NiSnO3 (space group R-3), -2.25% uniaxial strain along [11-20], other dimensions held by rigid-ion Morse (force field) => lowest optical phonon frequency at Γ (imaginary shown as negative) 156.1 cm^-1
La2PtTe (lanthanum platinum telluride) (space group R-3m, no. 166) by PET-OMat-S (machine-learned potential) => atomic volume 31.4 Å^3/atom